Simulation summary

We ran DFT (PBEsol) on the band of the skeletal bend at CH bonded to two C and Hf (the lower in wavenumber of 2 such; 4 modes per cell) at the reacting site after the step O-H* + HfCp2Cl2 → O-Hf(C5H5)2Cl* + HCl on α-cristobalite SiO2(101) with a single-silanol density of 4.9 nm⁻² (1.6 nm² cell) (remark: such values missed their lab check in r2SCAN+rVV10; the product may have lower forms) and found that its harmonic wavenumber (intensity-weighted mean) is 612 cm-1.